Calculated properties

Crystal, Symmetry, Case, Theory, Remark, Result
Si2GeSn, Pmm2, biaxially strained by +2.25% in the (001) plane, PET-OMAD-S (machine-learned potential), -, "energy relative to the unstrained cell 7.287 meV/atom; mean in-plane stress, positive in tension 2.138 GPa"
GeSi3, Fmm2, "[100] axis strained by +2%, remaining dimensions unchanged", Tersoff (force field), -, "energy relative to the unstrained cell 5.129 meV/atom; uniaxial stress, positive in tension 3.692 GPa"
aluminium arsenide (AlAs), -, +0.8% uniaxial deformation along [001], GFN1-xTB (tight binding), -, "energy relative to the unstrained cell 0.187 meV/atom; uniaxial stress, positive in tension 0.376 GPa"
TiSiC2, P3m1, +0.75% uniaxial deformation along [11-20], DFT-r2SCAN, -, "energy relative to the unstrained cell 0.540 meV/atom; uniaxial stress, positive in tension 2.042 GPa"
delafossite copper(I) aluminate, R-3m, biaxially strained by -1% in the (0001) plane, DFT-PBEsol, -, "energy relative to the unstrained cell 2.429 meV/atom; mean in-plane stress, positive in tension -3.639 GPa"
AlBNAs, R3m, -2% uniaxial deformation along [0001], PBE+rVV10L, -, "energy relative to the unstrained cell 5.409 meV/atom; uniaxial stress, positive in tension -6.853 GPa"
metallic lithium (Li), Fm-3m, "+3.6% biaxial strain in (110), no Poisson relaxation", SevenNet-l3i5 (machine-learned potential), -, "energy relative to the unstrained cell 4.501 meV/atom; mean in-plane stress, positive in tension 0.960 GPa"
hcp Ag, P63/mmc, +0.5% biaxial strain in the (0001) plane, DFT-PBEsol, doubtful, energy relative to the unstrained cell 0.402 meV/atom
AlBAs2, R3m, biaxially strained by -0.8% in the (0001) plane, PBEsol+D3(BJ), -, "energy relative to the unstrained cell 1.549 meV/atom; mean in-plane stress, positive in tension -1.625 GPa"
zinc blende SiGe, F-43m, biaxially strained by -1% in the (001) plane, GFN1-xTB (tight binding), -, "energy relative to the unstrained cell 1.708 meV/atom; mean in-plane stress, positive in tension -1.194 GPa"
Na3As-type trisodium phosphide, -, biaxially strained by +2% in the (0001) plane, DFT-r2SCAN, -, "energy relative to the unstrained cell 4.002 meV/atom; mean in-plane stress, positive in tension 1.357 GPa"
wurtzite ZnO, P63mc, "+2% uniaxial strain along [0001], other dimensions held", Tersoff (force field), -, "energy relative to the unstrained cell 3.197 meV/atom; uniaxial stress, positive in tension 4.329 GPa"
antifluorite disodium selenide, -, -3% uniaxial deformation along [001], PET-OMAD-S (machine-learned potential), -, "energy relative to the unstrained cell 2.716 meV/atom; uniaxial stress, positive in tension -1.129 GPa"
SnSi3, P3m1, biaxially strained by -2% in the (0001) plane, LAK, -, "energy relative to the unstrained cell 11.80 meV/atom; mean in-plane stress, positive in tension -4.012 GPa"
B3 beryllium telluride, -, -2% uniaxial deformation along [111], CHGNet 0.3.0 (machine-learned potential), -, "energy relative to the unstrained cell 2.111 meV/atom; uniaxial stress, positive in tension -1.479 GPa"
NiAs-type CuSn, -, biaxially strained by +2.4% in the (0001) plane, SevenNet-l3i5 (machine-learned potential), -, "energy relative to the unstrained cell 7.603 meV/atom; mean in-plane stress, positive in tension 2.584 GPa"
Li2ZrN2, P-3m1, +0.8% biaxial strain in the (0001) plane, MACE-MPA-0 (machine-learned potential), -, "energy relative to the unstrained cell 1.523 meV/atom; mean in-plane stress, positive in tension 2.907 GPa"
Al3P2Sb, I-4m2, "+1.6% biaxial strain in (001), no Poisson relaxation", PET-OMat-S+D3(BJ) (machine-learned potential), -, "energy relative to the unstrained cell 5.755 meV/atom; mean in-plane stress, positive in tension 2.443 GPa"
BN, P-6m2, "-4.5% biaxial strain in the (0001) plane, other dimensions held", DFT (LDA), -, "energy relative to the unstrained cell 141.5 meV/atom; mean in-plane stress, positive in tension -66.31 GPa"
indium(III) nitride (InN), -, biaxially strained by +3% in the (0001) plane, PBE+D4, -, "energy relative to the unstrained cell 20.14 meV/atom; mean in-plane stress, positive in tension 6.488 GPa"
rock salt tantalum monocarbide, Fm-3m, "[001] axis strained by +3.6%, remaining dimensions unchanged", MACE-MPA-0 (machine-learned potential), -, "energy relative to the unstrained cell 29.55 meV/atom; uniaxial stress, positive in tension 22.12 GPa"
δ-titanium dihydride, Fm-3m, biaxially strained by -4.5% in the (001) plane, MACE-MPA-0 (machine-learned potential), -, "energy relative to the unstrained cell 19.22 meV/atom; mean in-plane stress, positive in tension -10.12 GPa"
GaInN2, R3m, +2.4% uniaxial deformation along [0001], GFN1-xTB (tight binding), -, "energy relative to the unstrained cell 3.170 meV/atom; uniaxial stress, positive in tension 2.910 GPa"
rock-salt ZrN, Fm-3m, "+3.6% biaxial strain in the (001) plane, other dimensions held", PET-OMAD-S (machine-learned potential), -, "energy relative to the unstrained cell 52.25 meV/atom; mean in-plane stress, positive in tension 17.87 GPa"
HfSiC2, P-4m2, biaxially strained by +1.5% in the (001) plane, DFT-r2SCAN, -, "energy relative to the unstrained cell 4.941 meV/atom; mean in-plane stress, positive in tension 3.994 GPa"
B2NP, I-42d, biaxially strained by +1% in the (110) plane, SevenNet-0 (machine-learned potential), -, "energy relative to the unstrained cell 1.666 meV/atom; mean in-plane stress, positive in tension 3.135 GPa"
GeSiC2, P-6m2, +0.75% shear strain between [11-20] and [0001], MACE-MPA-0+D3(BJ) (machine-learned potential), doubtful: it relaxed to a cell whose proportions differ from the given one's by over 8%, energy relative to the unstrained cell -0.006 meV/atom; shear stress -0.016 GPa
AlB3N4, P-43m, shear strain of +3.38% between the [110] and [001] directions, SCAN, -, energy relative to the unstrained cell 7.548 meV/atom; shear stress 10.25 GPa
zinc blende ZnS, F-43m, -2.4% uniaxial deformation along [111], DFT-PBEsol, -, "energy relative to the unstrained cell 4.494 meV/atom; uniaxial stress, positive in tension -2.898 GPa"
antifluorite dirubidium selenide, Fm-3m, biaxially strained by -0.75% in the (001) plane, DFT-r2SCAN, -, "energy relative to the unstrained cell 0.453 meV/atom; mean in-plane stress, positive in tension -0.210 GPa"
rhombohedral elemental antimony, -, biaxially strained by -1% in the (0001) plane, vdW-DF-cx, -, "energy relative to the unstrained cell 2.010 meV/atom; mean in-plane stress, positive in tension -0.882 GPa"
shandite Sn2Ni3S2, -, "+1.5% biaxial strain in (0001), no Poisson relaxation", PET-OMat-S (machine-learned potential), -, "energy relative to the unstrained cell 3.248 meV/atom; mean in-plane stress, positive in tension 1.997 GPa"